Simulation summary

## GeNBr, 2D sheet, on the lattice of TiNBr
PET-OMat-S (machine-learned potential) results
remark: without LO-TO splitting
ω_max(Γ): 713 cm-1

## HfZr2CrN4 (space group P4mm)
MACE-MPA-0 (machine-learned potential) results
remark: not the ground state; without LO-TO splitting
ω_max(Γ): 594 cm-1